Simulation summary

formula & space group & case & functional & mean shielding of ³¹P [ppm] & spread of ³¹P's shielding between its sites [ppm] \\
\hline
tetragonal Be$_5$F$_{10}$P$_4$ & P$\bar{4}$m2 & element: P & r²SCAN-L & 821 & 0 \\